Task: estimate the PBEsol at r2SCAN's lattice result for Si on Al's site next to a vacancy of Al in zinc-blende AlAs [F-43m] (charge -2, Cs symmetry).
Answer: mean bond length d_Si–As from the defect Si to its 4 nearest As atoms (64-atom host supercell, 1×1×1 k-mesh) 2.409 Å